monoclinic Ca2 Hf1 O6 Ru1 in No. 9, (010) face by DFT-r2SCAN -> surface energy γ 1.42 J/m2
211 MAX phase Ti₂AlC, (20-21) face by DFT-r2SCAN -> surface energy γ 2.19 J/m2
rocksalt PbSe in No. 225, (110) face by r²SCAN+rVV10 -> surface energy γ 0.48 J/m2
tetragonal Ni4 Sn4 Ta3 in No. 121, (100) face, ISPIN = 1 by DFT-r2SCAN -> surface energy γ 1.77 J/m2